Q: What does r2SCAN give for orthorhombic Fe3Pd2Rh [Cmmm, No. 65]?
A: The magnetisation is 1.61 T and the spin polarisation at Fermi level is -68 %.

Q: What does r2SCAN+rVV10 give for Cu2GeTe4 [I-42m]?
A: The resistivity times mean free path along worst axis is 21.6 ×10⁻¹⁶ Ω m².

Q: What does r2SCAN give for tetragonal GaMnMo2N [P4/mmm, No. 123]?
A: The unscreened plasma energy of free electrons is 4.63 eV, the least unscreened plasma energy over polarisations is 3.90 eV, the lowest plasmon is 14.36 eV, the plasmonic quality −ε1/ε2 at 633 nm is 0.06, the sunlight absorbed by an opaque piece is 40 % and the daylight through a 10 nm film is 22 %.

Task: estimate the r2SCAN + SOC result for triclinic C15H17N5S2 [P-1, No. 2].
Answer: valence spin splitting 0.00 meV, valence spin splitting coefficient α 0.00 eV Å, conduction spin splitting 0.00 meV and conduction spin splitting coefficient α 0.00 eV Å